Calculated properties

According to r²SCAN+rVV10, Cd2OCl2 in Fddd has a computed band gap E_g of 1.98 eV.
At the r²SCAN+rVV10 level, AgZn2InTe4 in I-42m shows a computed band gap E_g of 1.08 eV.
According to r²SCAN+rVV10, HgSn2S5 in P21/m has an electron DOS mass of 1.09 m0, a smallest principal value of the conduction-band effective mass tensor of 0.56 m0, a m*_e along the heaviest axis of 0.91 m0, a splitting between the lowest and next conduction bands at the conduction band minimum of 0.71 eV, a valence-band DOS effective mass of 2.06 m0 and an effective hole mass m_h* along the direction of smallest mass of 0.38 m0.
At the DFT-PBEsol level, Ti3InC2 in R3m shows a V/N of 13.1 Å^3/atom.
At the DFT-r2SCAN level, Ca2SbO3(OH)3 in Pmn21 shows an ion-clamped dielectric constant of 3.14, a lowest optical phonon frequency at Γ of 88 1/cm, a maximum zone-center phonon frequency with LO-TO splitting of 2910 1/cm and an average frequency of the IR-active modes of 289 1/cm.
According to r²SCAN+rVV10, In4Sn in R-3m has a density ρ of 7.37 g/cm^3, a cohesive energy of 2.77 eV per atom and a density of states at the Fermi energy of 0.47 per eV per atom.
According to DFT-HSE06, BeCN2 in Cmc21 has a computed E_g^dir of 3.51 eV, a density ρ of 2.71 g/cm^3 and a formation energy with respect to competing phases of -53 meV per atom.
According to r²SCAN+rVV10, Mg2ZnAs2 in I-42d has a density ρ of 3.92 g/cm^3, a formation energy with respect to competing phases of 41 meV per atom and a cohesive energy of 2.85 eV per atom.